First-principles data

With rev-vdW-DF2, we obtain for the reaction IrF* + H* → Ir* + HF* on Al/Ir-terminated IrAl(110) (remark: this method missed its lab check; the saddle is only one stage's, and another may be higher; DFT didn't follow the whole path) an ETS − EIS, with the reactants adsorbed separately as the initial state of 1.35 eV.